Relaxed structures from a DFT study of Cl on O's site in amorphous In-Zn oxide (In:Zn = 1:5)

They can include metastable forms and reference structures, such as a clean host or a free molecule. Learned potentials proposed many of the starting structures, and made any amorphous part.

A periodic cell (In12O78Zn60), relaxed in r2SCAN:
150
Lattice="12.3083 0 0 0 12.3083 0 0 0 12.3083" pbc="T T T"
Zn 6.891 0.446 0.25
Zn 7.574 6.672 0.162
O 0.548 0.502 0.314
O 10.083 5.885 0.34
Zn 8.831 9.892 0.337
Zn 6.519 3.583 0.36
O 3.227 6.819 0.417
Zn 9.322 2.003 0.71
O 1.004 4.833 0.681
O 3.667 9.502 0.876
Zn 11.382 11.815 1.052
O 5.479 11.935 1.22
O 3.227 1.732 1.441
O 5.103 4.476 1.355
In 11.421 4.732 1.418
Zn 4.748 7.97 1.461
O 8.106 11.26 1.467
O 7.767 2.758 1.631
O 9.638 8.505 1.686
In 1.767 9.681 1.709
Zn 1.55 0.896 1.941
O 10.312 0.85 2
In 2.266 5.978 1.963
O 7.536 6.208 2.078
Zn 6.484 10.57 2.223
O 12.25 10.547 2.347
Zn 3.929 3.309 2.392
Zn 8.324 4.529 2.469
O 6.245 8.747 2.654
Zn 10.698 9.534 2.745
O 2.538 11.532 2.678
In 4.368 0.249 2.842
O 10.094 3.853 2.798
O 1.511 7.856 2.797
Zn 8.058 7.918 2.8
Zn 5.757 5.591 2.884
Zn 8.955 12.129 2.985
O 4.278 6.803 3.069
O 2.584 4.363 3.179
Zn 10.992 2.099 3.291
Zn 7.01 2.384 3.403
O 5.086 2.083 3.492
O 12.012 5.521 3.509
O 0.455 1.212 3.563
Zn 12.004 11.669 3.946
O 6.845 4.313 3.956
O 10.174 10.936 4.04
O 5.684 11.189 3.99
Zn 0.164 7.339 4.153
O 8.079 0.987 4.28
Zn 3 7.519 4.302
Zn 5.45 9.157 4.391
Zn 1.265 4.684 4.484
Zn 2.634 10.949 4.547
Zn 10.518 4.669 4.569
O 8.492 8.315 4.611
O 3.504 9.315 4.842
O 10.744 2.683 5.121
O 3.362 0.544 5.234
O 1.653 6.506 5.259
Zn 6.901 11.989 5.275
Zn 4.694 2.129 5.364
O 11.577 8.512 5.402
O 0.951 11.374 5.377
In 1.425 1.211 5.483
Zn 9.078 1.911 5.724
In 9.73 9.676 5.679
Zn 6.403 4.288 5.836
Zn 8.221 6.94 5.848
O 1.406 3.349 5.855
O 9.777 5.661 6.021
O 5.545 8.501 6.33
O 5.863 0.897 6.394
O 8.016 10.794 6.397
O 4.56 3.688 6.465
Zn 0.36 9.868 6.513
Zn 11.931 2.824 6.628
O 7.82 3.15 6.603
O 7.011 5.862 6.824
Zn 10.852 7.148 6.77
Zn 3.826 9.391 6.813
Zn 4.164 0.162 7.044
Zn 2.801 4.481 6.956
Zn 1.671 7.173 7.083
Zn 7.085 9.287 7.136
O 11.089 10.795 7.221
O 9.251 8.256 7.307
O 3.442 6.317 7.411
Zn 5.386 6.749 7.366
O 1.908 9.091 7.376
O 9.171 1.034 7.501
O 0.606 1.246 7.476
Zn 7.196 1.556 7.678
In 8.798 4.6 7.779
Zn 9.316 11.483 7.807
O 10.794 3.665 7.864
O 12.286 6.655 7.902
O 3.987 10.899 8.103
Zn 4.782 2.984 8.355
Zn 12.255 4.758 8.434
Zn 12.06 12.038 8.435
O 3.664 1.47 8.502
O 1.767 4.087 8.601
Zn 1.837 2.133 8.778
Zn 10.165 2.058 8.871
O 7.027 9.047 9.015
O 6.337 3.565 9.097
Zn 2.439 10.007 9.089
O 6.57 0.494 9.222
Zn 3.407 6.697 9.334
O 8.786 6.048 9.37
O 5.396 6.612 9.38
In 9.004 8.3 9.463
O 9.104 10.692 9.548
Zn 4.729 12.15 9.6
O 8.88 3.227 9.666
O 0.877 11.003 9.745
Zn 7.214 11.006 9.721
Zn 6.762 5.31 9.847
O 11.204 0.837 9.937
Zn 12.226 6.949 9.903
O 3.512 8.674 10.009
Zn 7.237 2.185 10.281
O 11.781 5.013 10.334
O 1.769 6.572 10.306
O 10.962 8.247 10.457
In 5.589 8.511 10.469
O 1.547 2.232 10.755
Zn 9.753 12.084 10.782
In 1.551 4.539 10.936
In 9.712 4.676 10.942
O 5.744 10.599 10.914
Zn 11.967 9.9 10.967
Zn 1.549 12.298 11.039
O 3.476 0.057 11.123
O 3.624 4.143 11.136
Zn 12.008 1.955 11.454
O 8.439 0.975 11.56
O 7.537 4.888 11.612
Zn 2.396 8.093 11.556
O 8.377 8.306 11.565
O 5.824 2.002 11.743
In 3.709 2.126 11.713
O 10.525 10.765 12.014
Zn 4.563 5.575 12.075
O 5.726 7.25 12.144
O 0.951 9.175 12.171
Zn 4.348 10.977 12.236
O 10.743 3.131 12.29
Zn 10.261 7.718 12.254

A periodic cell (ClIn12O77Zn60, charge -1), relaxed in r2SCAN:
150
Lattice="12.3083 0 0 0 12.3083 0 0 0 12.3083" pbc="T T T"
Zn 4.559 10.76 0.008
Zn 4.459 5.621 0.116
O 2.662 6.339 0.14
O 5.648 7.199 0.081
O 0.641 0.418 0.218
O 9.678 5.899 0.199
Zn 7.573 6.368 0.174
Zn 6.384 3.457 0.508
Zn 9.273 2.059 0.625
O 3.68 9.283 0.92
Zn 11.345 11.927 0.997
O 5.605 11.873 1.303
O 3.247 1.79 1.439
Cl 0.524 3.277 1.491
O 5.067 4.465 1.53
O 7.755 2.742 1.686
In 1.415 6.128 1.742
Zn 5.031 8.112 1.706
In 1.752 9.762 1.806
O 8.566 10.81 1.823
Zn 1.502 0.973 1.92
In 11.028 5.848 1.874
O 10.025 7.987 1.915
O 10.318 0.996 1.96
O 7.519 6.195 2.139
O 12.13 10.543 2.235
Zn 3.66 3.468 2.437
Zn 8.264 4.482 2.547
Zn 10.301 9.784 2.461
Zn 6.753 10.79 2.522
O 6.507 8.917 2.706
O 2.578 11.558 2.653
In 4.391 0.343 2.793
O 10.102 4.191 2.834
Zn 8.187 7.877 2.817
O 2.563 4.917 3.037
Zn 5.783 5.569 3.01
O 1.573 7.983 2.951
Zn 9.096 0.005 3.091
Zn 11.176 2.375 3.099
O 4.738 7.102 3.42
O 4.968 2.225 3.474
Zn 6.927 2.38 3.451
O 0.424 1.111 3.594
Zn 12.071 11.559 3.918
O 6.853 4.289 4.048
O 11.879 5.757 4.02
O 5.665 11.381 4.035
O 10.215 10.988 4.084
Zn 3.063 7.37 4.25
O 8.049 1.046 4.334
Zn 1.242 4.756 4.419
Zn 0.293 7.505 4.417
Zn 5.513 8.832 4.394
Zn 2.766 10.942 4.543
O 8.581 8.309 4.644
Zn 10.407 4.671 4.748
O 3.583 9.282 4.838
O 10.737 2.702 5.048
O 3.35 0.588 5.229
Zn 4.638 2.184 5.343
O 1.839 6.445 5.428
O 1.044 11.312 5.36
Zn 6.882 12.064 5.371
In 1.379 1.182 5.475
O 1.403 3.362 5.732
O 11.647 8.575 5.655
In 9.8 9.722 5.684
Zn 9.093 1.97 5.769
Zn 6.422 4.316 5.922
Zn 8.219 6.976 5.889
O 9.717 5.697 6.185
O 4.496 3.801 6.384
O 5.654 8.509 6.373
O 8.056 10.861 6.401
O 5.82 1.026 6.457
Zn 11.935 2.92 6.564
O 7.864 3.226 6.646
Zn 0.432 9.956 6.644
Zn 2.789 4.767 6.787
Zn 3.9 9.378 6.777
O 7.048 5.887 6.919
Zn 10.817 7.162 6.863
Zn 4.145 0.122 6.969
Zn 7.185 9.328 7.144
Zn 1.696 7.246 7.213
O 11.124 10.896 7.24
O 9.207 8.351 7.331
O 0.602 1.319 7.464
O 3.566 6.512 7.482
Zn 5.501 6.823 7.486
O 2.01 9.141 7.451
O 9.105 1.09 7.565
Zn 7.155 1.68 7.766
Zn 9.357 11.542 7.82
O 10.866 3.673 7.929
In 8.758 4.695 7.901
O 12.294 6.687 7.945
Zn 4.605 2.938 8.149
O 4.088 10.909 8.093
O 3.541 1.417 8.486
O 1.876 4.208 8.489
Zn 12.281 4.803 8.48
Zn 12.129 12.09 8.477
Zn 1.768 2.23 8.777
Zn 10.15 2.102 8.927
O 6.198 3.35 8.968
O 7.012 9.095 9.042
Zn 2.575 10.041 9.132
O 6.481 0.445 9.28
Zn 3.574 7.147 9.319
O 9.335 6.144 9.358
Zn 4.602 0.022 9.529
O 5.468 6.658 9.518
In 9.056 8.322 9.462
O 8.8 3.314 9.615
O 9.104 10.703 9.552
Zn 7.172 11.016 9.634
O 0.904 10.932 9.685
O 11.232 0.841 9.899
Zn 12.218 7.049 9.913
Zn 5.855 4.861 10.119
O 1.845 6.965 10.082
Zn 7.243 2.268 10.34
O 3.83 8.952 10.26
O 12.095 5.115 10.463
O 10.968 8.309 10.583
In 1.931 4.842 10.654
In 5.93 8.428 10.711
Zn 9.778 12.144 10.747
O 1.681 2.548 10.76
In 9.935 4.649 10.866
O 3.938 4.231 11.027
Zn 11.918 9.961 10.991
O 3.592 12.165 11.212
Zn 12.188 1.968 11.441
Zn 1.711 11.604 11.371
O 7.145 4.72 11.544
O 8.223 8.291 11.534
O 6.446 10.502 11.471
O 8.338 0.9 11.553
O 5.703 1.972 11.701
In 3.598 2.101 11.674
Zn 2.585 8.2 11.665
O 10.576 2.918 11.847
O 10.424 10.772 12.027
O 1.265 9.665 12.054
Zn 6.658 0.317 12.227
Zn 10.053 7.815 12.26
Zn 8.382 10.135 12.305

A periodic cell (ClIn12O77Zn60, charge -1), relaxed in HSE06:
150
Lattice="12.3083 0 0 0 12.3083 0 0 0 12.3083" pbc="T T T"
Zn 8.383 10.127 0.008
Zn 4.553 10.759 0.001
Zn 4.439 5.636 0.126
O 5.643 7.212 0.079
O 0.634 0.425 0.216
O 9.685 5.881 0.193
O 2.652 6.368 0.166
Zn 7.565 6.357 0.172
Zn 6.361 3.457 0.513
Zn 9.27 2.059 0.625
O 3.677 9.296 0.936
Zn 11.345 11.932 0.999
O 5.603 11.876 1.284
O 3.238 1.797 1.423
Cl 0.51 3.27 1.505
O 5.053 4.475 1.53
O 7.745 2.75 1.68
In 1.4 6.136 1.743
Zn 5.032 8.117 1.712
In 1.754 9.768 1.81
O 8.554 10.797 1.838
Zn 1.495 0.978 1.918
In 11.029 5.839 1.871
O 10.025 7.98 1.914
O 10.309 0.996 1.964
O 7.518 6.198 2.137
O 12.136 10.544 2.227
Zn 3.649 3.475 2.426
Zn 8.257 4.48 2.544
Zn 10.308 9.778 2.453
Zn 6.726 10.782 2.518
O 2.591 11.562 2.647
O 6.498 8.914 2.732
In 4.394 0.357 2.753
O 10.094 4.215 2.837
Zn 8.187 7.876 2.826
O 2.54 4.919 3.018
Zn 5.788 5.564 3.005
O 1.567 7.993 2.953
Zn 11.171 2.373 3.104
Zn 9.106 12.297 3.099
Zn 6.92 2.376 3.441
O 4.733 7.091 3.425
O 4.954 2.221 3.462
O 0.423 1.101 3.601
Zn 12.079 11.547 3.916
O 6.851 4.28 4.05
O 11.883 5.75 4.027
O 5.652 11.438 4.013
O 10.225 10.968 4.087
Zn 3.052 7.38 4.243
O 8.052 1.047 4.328
Zn 1.239 4.741 4.412
Zn 0.29 7.489 4.416
Zn 5.511 8.776 4.415
Zn 2.801 10.958 4.537
O 8.586 8.297 4.657
Zn 10.412 4.674 4.753
O 3.594 9.283 4.848
O 10.727 2.705 5.045
O 3.34 0.591 5.253
Zn 4.628 2.173 5.33
O 1.063 11.304 5.345
O 1.858 6.421 5.436
Zn 6.877 12.076 5.362
In 1.378 1.168 5.468
O 1.394 3.336 5.713
O 11.644 8.569 5.651
In 9.798 9.711 5.679
Zn 9.084 1.972 5.771
Zn 6.439 4.316 5.928
Zn 8.239 6.967 5.91
O 9.73 5.696 6.201
O 4.499 3.799 6.371
O 5.67 8.51 6.391
O 8.059 10.856 6.385
O 5.821 1.038 6.462
Zn 11.935 2.898 6.555
Zn 0.433 9.956 6.62
O 7.877 3.235 6.662
Zn 2.805 4.792 6.769
Zn 3.904 9.373 6.783
O 7.055 5.883 6.932
Zn 10.821 7.171 6.876
Zn 4.147 0.136 6.984
Zn 1.699 7.253 7.211
Zn 7.201 9.332 7.159
O 11.128 10.897 7.229
O 9.214 8.361 7.345
O 2.007 9.144 7.45
O 0.611 1.306 7.451
O 3.575 6.536 7.489
Zn 5.517 6.83 7.506
O 9.101 1.086 7.566
Zn 7.16 1.676 7.774
Zn 9.361 11.535 7.803
O 10.883 3.671 7.923
In 8.774 4.697 7.905
O 12.301 6.694 7.949
Zn 4.62 2.933 8.123
O 4.086 10.911 8.092
O 3.55 1.424 8.493
O 1.884 4.212 8.469
Zn 12.288 4.812 8.472
Zn 12.128 12.088 8.482
Zn 1.779 2.236 8.755
Zn 10.145 2.11 8.915
O 6.195 3.339 8.976
O 7.024 9.079 9.056
Zn 2.573 10.044 9.124
O 6.481 0.434 9.293
Zn 3.577 7.152 9.327
O 9.347 6.143 9.359
Zn 4.6 0.027 9.533
O 5.468 6.66 9.53
In 9.059 8.316 9.471
O 9.106 10.705 9.542
O 8.81 3.335 9.616
O 0.903 10.931 9.695
Zn 7.18 11.005 9.651
O 11.223 0.845 9.89
Zn 12.226 7.044 9.915
Zn 5.847 4.856 10.118
O 1.855 6.944 10.095
O 3.832 8.953 10.267
Zn 7.247 2.286 10.35
O 12.107 5.107 10.457
In 1.931 4.835 10.629
O 10.972 8.304 10.584
O 1.686 2.553 10.747
In 5.928 8.425 10.711
Zn 9.772 12.146 10.739
In 9.959 4.65 10.861
O 3.914 4.241 11.039
Zn 11.915 9.956 11.004
O 3.585 12.173 11.213
Zn 12.187 1.972 11.433
Zn 1.705 11.609 11.374
O 8.232 8.287 11.533
O 6.442 10.484 11.473
O 8.33 0.908 11.551
O 7.119 4.715 11.55
O 5.677 1.981 11.696
In 3.583 2.109 11.668
Zn 2.591 8.209 11.677
O 10.574 2.922 11.842
O 10.417 10.782 12.028
O 1.267 9.671 12.069
Zn 6.637 0.329 12.199
Zn 10.049 7.792 12.258

A periodic cell (In12O78Zn60), relaxed in r2SCAN:
150
Lattice="12.3083 0 0 0 12.3083 0 0 0 12.3083" pbc="T T T"
Zn 10.197 7.778 0.033
Zn 8.308 10.014 0.015
O 9.982 5.859 0.236
Zn 7.625 6.551 0.19
O 0.644 0.417 0.268
Zn 6.838 0.804 0.361
Zn 6.44 3.651 0.371
O 0.901 4.857 0.622
O 3.236 6.934 0.616
Zn 9.36 2.04 0.667
O 3.766 9.569 0.929
Zn 11.374 11.828 0.967
In 11.307 4.737 1.343
O 5.719 11.994 1.344
O 3.216 1.74 1.458
O 5.099 4.522 1.451
Zn 4.845 8.02 1.538
O 7.678 2.627 1.575
In 1.809 9.747 1.764
O 8.496 10.809 1.774
Zn 1.546 0.866 1.945
O 10.325 0.875 1.95
In 1.992 6.026 1.91
O 9.951 8.121 1.897
O 7.565 6.148 2.108
O 12.193 10.538 2.254
Zn 3.874 3.345 2.403
Zn 10.326 9.828 2.449
Zn 6.685 10.634 2.445
Zn 8.284 4.449 2.505
O 6.413 8.768 2.57
O 2.554 11.546 2.721
O 10.068 3.815 2.769
O 1.486 7.912 2.807
Zn 8.2 7.879 2.766
In 4.401 0.23 2.858
Zn 5.783 5.629 2.951
Zn 9.008 12.224 3.038
O 2.654 4.566 3.178
Zn 11.026 2.076 3.286
Zn 6.956 2.352 3.41
O 12.035 5.524 3.419
O 4.593 7.055 3.413
O 5.028 2.105 3.497
O 0.46 1.181 3.558
Zn 12.072 11.549 3.908
O 6.851 4.263 3.965
O 5.66 11.203 4.034
Zn 0.067 7.382 4.111
O 10.207 11.002 4.076
O 8.047 0.998 4.299
Zn 2.954 7.466 4.302
Zn 5.461 8.78 4.304
Zn 1.268 4.695 4.468
Zn 10.535 4.675 4.52
O 8.43 8.331 4.635
Zn 2.711 10.931 4.597
O 3.53 9.277 4.833
O 10.74 2.688 5.103
O 3.352 0.558 5.253
O 1.584 6.513 5.255
Zn 6.881 11.969 5.319
Zn 4.672 2.14 5.37
O 0.99 11.342 5.374
In 1.396 1.178 5.486
O 11.591 8.508 5.46
In 9.752 9.668 5.628
Zn 9.085 1.899 5.734
O 1.41 3.344 5.816
Zn 6.41 4.276 5.841
Zn 8.232 6.931 5.843
O 9.817 5.669 5.987
O 5.576 8.45 6.334
O 5.856 0.929 6.422
O 4.541 3.718 6.446
O 8.04 10.792 6.393
Zn 11.938 2.848 6.603
O 7.838 3.151 6.588
Zn 0.379 9.868 6.552
O 7.03 5.842 6.823
Zn 10.866 7.16 6.788
Zn 3.888 9.389 6.779
Zn 2.788 4.52 6.942
Zn 4.165 0.131 7.004
Zn 1.681 7.194 7.07
Zn 7.118 9.266 7.096
O 11.114 10.804 7.236
O 9.255 8.257 7.315
Zn 5.405 6.743 7.381
O 1.968 9.095 7.374
O 9.133 1.019 7.517
O 0.591 1.265 7.48
O 3.442 6.34 7.455
Zn 7.184 1.585 7.709
In 8.821 4.604 7.735
Zn 9.339 11.459 7.8
O 10.807 3.662 7.866
O 0.001 6.696 7.932
O 4.043 10.908 8.111
Zn 4.739 3.002 8.307
Zn 12.252 4.792 8.405
O 3.618 1.486 8.491
Zn 12.1 12.028 8.469
O 1.768 4.116 8.578
Zn 1.783 2.148 8.806
Zn 10.176 2.036 8.857
O 6.334 3.492 9.031
O 7.011 9.082 8.997
Zn 2.509 9.98 9.075
O 6.499 0.456 9.267
O 8.802 6.029 9.332
O 5.438 6.59 9.392
Zn 3.447 6.778 9.373
Zn 4.61 0.043 9.54
In 9.028 8.296 9.453
O 9.082 10.681 9.549
O 8.87 3.196 9.635
O 0.896 10.929 9.683
Zn 7.153 11.004 9.697
Zn 6.751 5.236 9.82
O 11.191 0.815 9.938
Zn 12.278 6.992 9.925
O 3.698 8.76 10.083
Zn 7.226 2.189 10.287
O 11.812 5.064 10.302
O 1.833 6.706 10.417
O 10.978 8.232 10.532
In 5.774 8.416 10.556
O 1.586 2.369 10.768
Zn 9.729 12.073 10.782
In 1.558 4.594 10.897
In 9.738 4.656 10.857
Zn 11.909 9.905 10.944
O 3.604 4.205 11.231
O 3.599 12.226 11.205
Zn 12.116 1.849 11.426
O 6.405 10.334 11.426
Zn 1.729 11.607 11.365
O 8.359 8.214 11.538
O 8.403 0.966 11.586
O 7.518 4.811 11.566
Zn 2.594 8.252 11.647
In 3.58 2.117 11.709
O 5.714 2.1 11.689
O 1.262 9.678 12.025
O 10.444 10.714 12.007
O 10.797 3.091 12.215
Zn 4.494 5.611 12.192
O 5.744 7.16 12.221
Zn 4.718 10.935 12.295
